With r2SCAN+rVV10, we obtain for SnBiP (C2/m) a ⟨q_Bader⟩(Sn) of 0.36 e, a ⟨q_Bader⟩(Bi) of -0.03 e and a ⟨q_Bader⟩(P) of -0.33 e. Calculations on CuAgSb (I4/mmm) with r2SCAN meta-GGA yield a bare intraband plasma frequency ħω_p of 5.94 eV, a lowest of the three principal unscreened plasma energies of 5.06 eV, a lowest plasmon energy ħω_pl of 13.74 eV, a localized surface plasmon resonance quality factor −ε_1/ε_2 at 633 nm of 0.23, a solar-weighted absorptance of an optically thick sample of 35 % and a luminous transmittance T_lum for a 10 nm thin film of 27 %. Calculations on Ba4Nb2TeO12 (R3m) with r2SCAN meta-GGA yield a ΔH_f of -2.82 eV per atom. Calculations on EuMgZnN2 (P3m1) with r2SCAN meta-GGA yield a ΔH_f of -0.72 eV per atom. With r2SCAN shifted to the HSE06 gap, we obtain for MgOsO4 (Cmmm) a calculated offset of the absorption onset above the band gap of 0.00 eV, a threshold energy for direct absorption of 10 per micrometer of 1.82 eV, an α_dir(589 nm) of 9.8 per μm and an ideal PCE at 0.5 μm absorber thickness (direct transitions only) of 28.1 %. With r2SCAN+U, we obtain for Cu2NiPaO6 (C2/c) a ⟨q_Bader⟩(Cu) of 1.20 e, a ⟨q_Bader⟩(Ni) of 1.44 e, a ⟨q_Bader⟩(Pa) of 2.98 e and a ⟨q_Bader⟩(O) of -1.14 e. With r2SCAN+rVV10, we obtain for AgSbO(SeO3)2 (Cmcm) an average electron effective mass of 1.40 m_e. Calculations on Hf6NbAl5 (Cmmm) with r2SCAN meta-GGA yield a Hf-5d N(E_F) per eV per Hf atom of 0.82, a Nb-4d N(E_F) per eV per Nb atom of 0.65 and an Al-3p N(E_F) per eV per Al atom of 0.24. With r2SCAN+rVV10, we obtain for KGaBr4 (R3c) an average electron effective mass of 0.62 m_e. Calculations on HgGa2Se2 (R-3m) with r2SCAN+rVV10 yield an in-plane (ab) hole effective mass of 2.6 m_e and a hole effective mass along c of 0.13 m_e. In the lab, FePO4 (Pnma) shows a Néel temperature of 114 K (η (heterosite), magnetic susceptibility). In the lab, FePO4 (trigonal, P3121) shows a Curie-Weiss temperature of -60 K. With r2SCAN+U, we obtain for heterosite FePO4 a Néel temperature of 102 K, a magnetic transition temperature from mean-field theory (MFT) of 125 K, a Curie-Weiss temperature θ_CW of -121 K, a magnon bandwidth of 13 meV and a maximum magnon velocity of 6.3 km s⁻¹. Calculations on LaRhPdSn2 (P4/nmm) with r2SCAN meta-GGA yield a calculated bandgap of 0.00 eV. Calculations on Ag2MgSiS4 (I-4) with r2SCAN meta-GGA yield a S-site V_zz of 10.3 ×10²¹ V/m², an EFG asymmetry (S) of 0.05, an absolute value of eQV_zz/h at the sulfur nucleus of 17.3 MHz and a highest-frequency S NQR line of 8.66 MHz. Calculations on BaPt3P2 (C2/m) with r2SCAN meta-GGA yield a bulk modulus K of 113 GPa. With r2SCAN meta-GGA, we obtain for VIrGe (P-6m2) a ρλ product along the least favorable axis of 24.0 ×10⁻¹⁶ Ω m². With r2SCAN meta-GGA, we obtain for YMn4B (P6/mmm) a CIE 1976 lightness of 76, an a* (CIELAB colour) of 1, a CIE 1976 b* coordinate of 2 and a chroma C* of 2. Calculations on Sc4PdGa12 (Im-3m) with r2SCAN meta-GGA yield a ΔH_f of -0.55 eV per atom. With r2SCAN meta-GGA, we obtain for V7Ir (I4/mmm) (remark: metallic, and in good metals electrons carry most of the heat) a Pugh's ductility index (B/G) of 3.15, a longitudinal speed of sound of 6.09 km s⁻¹, a shear-wave speed c_s of 2.88 km s⁻¹, a mean sound velocity v_m of 3.24 km s⁻¹, a θ_D of 408 K and a minimum lattice thermal conductivity of 1.2 W/m-K. With r2SCAN meta-GGA, we obtain for V4MoFe3 (Pmmm) a second-order elastic constant C11 of 285 GPa, a second-order elastic constant C12 of 72.8 GPa, a second-order elastic constant C13 of 76.5 GPa, a second-order elastic constant C22 of 252 GPa, a second-order elastic constant C23 of 73.7 GPa and a second-order elastic constant C33 of 237 GPa. With r2SCAN+U, we obtain for Ho2CuGe4O12 (P-1) (remark: 4f levels left out) a calculated bandgap of 2.64 eV. With r2SCAN+rVV10, we obtain for C3H18ClLaNO13P3 (Cc) an absolute value of eQV_zz/h at the lanthanum nucleus of 26.6 MHz, a highest-frequency La NQR line of 5.37 MHz, a Cl-site V_zz of -2.27 ×10²¹ V/m², an EFG asymmetry (Cl) of 0.78, an absolute value of eQV_zz/h at the chlorine nucleus of 4.49 MHz and a highest-frequency Cl NQR line of 2.46 MHz. With r2SCAN meta-GGA, we obtain for Ca3Pd2Ag (P4/mmm) a CIE 1976 lightness of 86, an a* (CIELAB colour) of 5, a CIE 1976 b* coordinate of 11 and a chroma C* of 12. Calculations on RbCeAuSe3 (Cmcm) with r2SCAN + spin-orbit coupling yield a spin splitting ΔE_VB of 0.00 meV, a linear spin-splitting coefficient for holes of 0.00 eV Å, a spin-splitting energy ΔE (CB) of 0.00 meV and a spin-splitting parameter α of the conduction band of 0.00 eV Å. With r2SCAN meta-GGA, we obtain for Ca2MgAg4Zn3 (P-4m2) a plasma frequency of 5.88 eV, a r.m.s. Fermi speed of 7.88 ×10⁵ m/s, a product of resistivity and mean free path of 12.0 ×10⁻¹⁶ Ω m², a min. plasma freq. of 5.65 eV, a maximum plasma frequency of 5.99 eV and a best-axis ρλ of 11.5 ×10⁻¹⁶ Ω m².